Calculated properties

Formula  System  Functional  Remark  Activation energy from the adsorbed reactant [eV]
reaction Ru(dmbd)(CO)2* → Ru(CO)2* + dmbd* on Ru(10-15)  dmbd: 2,3-dimethylbutadiene  r²SCAN+rVV10//rev-vdW-DF2  the same calculation in rev-vdW-DF2 missed its lab check; a bond is so stretched that an adsorbate may be little more than its pieces  0.49